Calculated properties

Al$_{5}$N$_{2}$P$_{2}$Sb (No. 160), lattice parameters set to Ga$_{5}$N$_{2}$P$_{2}$Sb values / DFT (r2SCAN) / mean NN distance 2.139 Å / d$_{avg}$ (Al site to first-shell neighbours) 2.190 Å
Ni4Au (C2/m), on the lattice of Pt4Au / DFT (r2SCAN) / mean NN distance 2.559 Å / mean distance d$_{avg}$ of the 12 nearest atoms from the Ni site 2.756 Å
LaTaAsO (No. 129), lattice parameters set to LaTaPO values / DFT (PBEsol) / mean NN distance 2.489 Å / mean distance d$_{avg}$ of the 4 nearest atoms from the As site 2.643 Å
SrMgAgSn2 (I-4m2), +3% uniaxial strain along [001], other dimensions held / DFT (r2SCAN) / mean NN distance 3.029 Å / min. Sr–1NN distance 3.586 Å / maximum first-shell Sr–neighbour separation r$_{max}$ 3.928 Å
LaYAl2In2 (P-3m1), on the lattice of LaYZn2In2 / DFT (PBEsol) / mean NN distance 2.870 Å / mean distance d$_{avg}$ of the 3 nearest atoms from the Al site 2.675 Å
K2TeS2 (Cmc21), on the lattice of Rb2TeS2 / hybrid DFT (HSE06) / mean NN distance 2.807 Å / mean distance d$_{avg}$ of the 9 nearest atoms from the K site 3.608 Å
CaZn$_{3}$Ga (No. 107), lattice parameters set to SrZn$_{3}$Ga values / DFT (r2SCAN) / mean NN distance 2.705 Å / mean distance d$_{avg}$ of the 16 nearest atoms from the Ca site 3.377 Å
ZnPbAs$_{2}$ (No. 160), lattice parameters set to ZnSnAs$_{2}$ values / DFT (r2SCAN) / mean NN distance 2.502 Å / mean distance d$_{avg}$ of the 4 nearest atoms from the Pb site 2.688 Å
SrTiF$_{6}$ (No. 225), lattice parameters set to SrGeF$_{6}$ values / hybrid DFT (HSE06) / mean NN distance 1.919 Å / mean distance d$_{avg}$ of the 6 nearest atoms from the Ti site 1.855 Å
La2Y2PSbBi2 (P2/m), +2.4% biaxial strain in the (100) plane, other dimensions held / DFT (r2SCAN) / mean NN distance 3.155 Å / min. La–1NN distance 3.092 Å / maximum first-shell La–neighbour separation r$_{max}$ 3.313 Å
TaWSi$_{2}$ (No. 6), lattice parameters set to TaWAl$_{2}$ values / DFT (PBEsol) / mean NN distance 2.648 Å / mean distance d$_{avg}$ of the 12 nearest atoms from the Si site 2.820 Å
MnCoSi$_{4}$ (No. 123), lattice parameters set to MnOsSi$_{4}$ values / DFT (r2SCAN) / mean NN distance 2.416 Å / mean distance d$_{avg}$ of the 8 nearest atoms from the Co site 2.424 Å